Simulation summary

* Ti3FeRh2 [P4/mmm]: PET-OMat-S (machine-learned potential) (remark: without LO-TO splitting) highest phonon wavenumber at q = 0 (without LO–TO splitting) 287 cm⁻¹
* Mg2CdZnSe4 [R3m]: GGA-PBEsol directionally averaged hole effective mass (harmonic mean) 0.366 m_0, shear modulus (VRH average) 16.83 GPa, Young's modulus E in the Hill approximation 45.55 GPa, C11 78.74 GPa, C12 39.47 GPa
* InTlAl3Sb5 [Imm2]: r²SCAN minimum optical phonon frequency ω_min at the Γ point (imaginary modes negative) 29.72 cm⁻¹
* Sc3InGaN5 [R3m]: PET-OMAD-S (machine-learned potential) (remark: without LO-TO splitting) highest phonon wavenumber at q = 0 (without LO–TO splitting) 655 cm⁻¹
* YCoBN [P4/nmm]: r²SCAN volume per atom 11.2 Å³ per atom
* BaCd2O3 [P-3m1]: N12-SX theoretical electronic band gap 2.17 eV
* SrPdP [P6_3/mmc]: r²SCAN length of lattice vector a 4.131 Å, cell parameter along the c axis 8.951 Å, calculated density 5.650 g/cm^3, average nearest-neighbor distance 2.680 Å
* Pd2AgSn2 [P-3m1]: HISS+SOC volume per atom 19.6 Å³ per atom
* GaAl3As3Sb [P3m1], +1.2% isotropic strain within the (0001) plane: PET-MAD-S 1.6 (machine-learned potential) energy relative to the unstrained structure 3.059 meV atom⁻¹, average of the two in-plane principal stresses (tension taken as positive) 1.638 GPa
* barium metatantalate [P-31m], -1.5% isotropic strain within the (11-20) plane: GGA-PBEsol minimum optical phonon frequency ω_min at the Γ point (imaginary modes negative) 24.79 cm⁻¹, average high-frequency dielectric constant 4.058, long-wavelength index of refraction (isotropic average) 2.014
* MgZn4S4Te [R3m]: GGA-PBEsol (remark: doubtful: the gap is so narrow that the bands may be inverted) electron effective mass m* 0.15 m_0
* 1T-tantalum diselenide, ε_[1-100] = +1%, uniaxial: rVV10 (remark: without LO-TO splitting) highest phonon wavenumber at q = 0 (without LO–TO splitting) 249 cm⁻¹
* Mg2CuIn [Cmmm]: GGA-PBEsol (remark: without LO-TO splitting) highest phonon wavenumber at q = 0 (without LO–TO splitting) 313 cm⁻¹
* WCu2Ag [P4/mmm], on the lattice of WPd2Ag: r²SCAN average nearest-neighbor distance 2.747 Å, mean Cu-site bond distance (CN = 12) 2.801 Å
* LiBa4AuC2O10 [I-42m]: r²SCAN electron effective mass m* 1.87 m_0
* Cs2Ag2SeTe [P-6m2]: HISS theoretical minimum vertical band gap 1.170 eV, directionally averaged hole effective mass (harmonic mean) 0.259 m_0